According to transition-state theory on r2SCAN+rVV10, one H2 molecule in hydrogenated amorphous silicon, with 10% H (modelled as H12Si108) (at one cell's bottleneck, in a ring of 7 Si atoms, centred 1.97 Å from the nearest atom of the undisturbed glass, closest contact H to Si 1.94 Å) (remark: not checked against measurements; a learned potential made the glass; for the intact gas, which may also react with the glass; uncertain by an order of magnitude or more; a real film may be far more permeable) has a log10 of the permeability in mol/(m s Pa) (that cell's, dilute gas, 25 °C) of -41.4, a log10 of the permeability in mol/(m s Pa) (that cell's, dilute gas, 200 °C) of -31.0 and a log10 of the permeability in mol/(m s Pa) (that cell's, dilute gas, 400 °C) of -25.7.

According to r²SCAN, an In atom (bonded to 6 O; 2.82 Å from the defect) at interstitial H (charge -1; as a hydroxyl; nearest metals In at 2.6 Å, In at 2.7 Å, Ga at 2.8 Å, In at 2.8 Å and In at 3.0 Å) in a-InGaO (In:Ga = 1:1) (remark: not checked against measurements; a learned potential made the glass; the structure isn't a minimum in HSE06; metals trap two of the electrons, and in HSE06 such forms are almost never as stable as charge +1; includes a lasting rearrangement of the glass; without the cell's charged background, about 0.2 eV higher per unit of positive charge; with the core hole its sign may differ) has an initial-state In 1s binding-energy shift (relative to its element's mean in the defect-free film) of 0.20 eV and an initial-state In 1s binding-energy shift (relative to the same atom without the defect) of 0.43 eV.

At the rev-vdW-DF2 level, SiH3I adsorbed on Ni-terminated δ-Ni2Si(100) (axes b < a < c) (remark: this method missed its lab check on binding energies) shows a harmonic free energy of adsorption at 10 Pa (200 °C) of -1.07 eV, a harmonic free energy of adsorption at 10 Pa (300 °C) of -0.81 eV and a harmonic free energy of adsorption at 10 Pa (400 °C) of -0.56 eV.

At the r²SCAN level, an O atom (bonded to 4 Zn; 2.34 Å from the defect) at interstitial H (charge +1; as a hydroxyl; nearest metals Zn at 2.5 Å, Zn at 2.6 Å, Zn at 2.6 Å, Zn at 2.7 Å and Zn at 2.7 Å) in a-InZnO (In:Zn = 1:1) (remark: such values missed their lab check; a learned potential made the glass; the structure isn't a minimum in HSE06; includes a lasting rearrangement of the glass) shows a quadrupole coupling C_Q of ¹⁷O of 1.98 MHz and a field-gradient asymmetry η of 0.56.